At the PBE level, an ultrathin sheet of HfSn2SSe5 (uniaxially strained by +0.5% along a shortest lattice vector) shows a resulting in-plane strain in the transverse direction of -0.132 %.

According to r2SCAN+D3(BJ), trigonal LaYO3 (lanthanum yttriate) (space group P-3m1, trigonal) (-1.6% (0001) biaxial strain) has a calculated energy gap of 4.4 eV.